Simulation summary

SrCa3Pd (Pm, No. 6)
functional: r2SCAN meta-GGA
electron count per formula unit in the interstitial region: 0.26

CdSe (P6_3/m, No. 176)
functional: r2SCAN+rVV10
electron band mass: 0.16 m0
expt.: CdSe (P63mc): electron mass = 0.13 m_e (mean value)